Simulation summary

SCAN+rVV10 gives Ta5Mn (Cmmm) (-3% biaxial strain in the (001) plane) a mean density of states in a window of roughly ±0.2 eV centred on EF of 0.946 states/eV per atom.
SG4 gives WSi8 (I4/mmm, no. 139) a mean density of states in a window of roughly ±0.2 eV centred on EF of 0.343 states/eV per atom.
r²SCAN predicts that BaCu2InSe3S (Cm) (-4.5% uniaxial strain along [010], other dimensions held) has a mean density of states in a window of roughly ±0.2 eV centred on EF of 0.387 states/eV per atom, an E_strain of 18.11 meV atom⁻¹ and a σ (uniaxial, tension positive) of -5.311 GPa.
mBEEF predicts that PbCd2SnS4 (Pmmm, no. 47) has a mean density of states in a window of roughly ±0.2 eV centred on EF of 0.132 states/eV per atom.